Calculated properties

## rhombohedral Pb5SSe2Te2 [R3m], (010) surface plane, 6.6 Å thick layer
DFT (LDA) results
ionization potential: 4.80 eV

## InS [P63/mmc], sheet, 2 layers
PBE+D3 results
ionization potential: 6.24 eV

## Ga5P4Sb [Imm2], (100) surface, 4.0 Å film
DFT-PBEsol results
ionization potential: 5.38 eV

## ZnTiAs2S8 [C2], sheet, 1 layer
hybrid DFT (HSE06) results
ionization potential: 6.58 eV